Formula	Space group	Method	Shear modulus [GPa]	Young modulus [GPa]
strontium dioxide	P3₁21, trigonal	r2SCAN+rVV10	23	65
V₃Co₂PN	P3m1, trigonal	r2SCAN	53	144
Sc₇MoN₈	P4/mmm, tetragonal	PBEsol	178	425
Hf₃Co₂Cu₂Bi₄	P-4m2, tetragonal	r2SCAN	54	138
ScTiBe₂Ge₂	P-3m1, trigonal	r2SCAN	91	216
V3W	Pm-3n	r2SCAN	13	38
Zr₆TaN₇	R-3, rhombohedral	r2SCAN	156	393
Zr2Nb4In	Cmmm	r2SCAN+rVV10	19	53
Cs₄Hf₃O₇(O₂)	P-1, triclinic	r2SCAN	20	52
Ag₂CdSiTe₃S	Cm, monoclinic	r2SCAN+rVV10	14	39
Bi₂In₃O₈	C2/m, monoclinic	r2SCAN	33	90
thallium indium sulfide-II	-	r2SCAN+rVV10	27	70
Cu₂ZrTe₃	C2/m, monoclinic	r2SCAN+rVV10	26	66
yttrium dodecaboride	Fm-3m, cubic	r2SCAN	211	482
Sn₁₁As₄	F-43m, cubic	r2SCAN+rVV10	22	57
mercury(II) sulfide	C2/c, monoclinic	r2SCAN	10	26
KHg	P-1, triclinic	r2SCAN	5	12
BiVO4	P21/c	r2SCAN+U	30	74
TaSi	Cmcm, orthorhombic	r2SCAN	106	272
As₂SeS₂	P2₁, monoclinic	r2SCAN+rVV10	9	23
CuSi₂P₃	P3₁, trigonal	r2SCAN+rVV10	65	162
MgCd₂ZnO₄	Imma, orthorhombic	r2SCAN	65	172
Mg₆GeO₈	Fm-3m, cubic	r2SCAN	113	272
Sr₃PbS₄	I4/mmm, tetragonal	r2SCAN+rVV10	34	84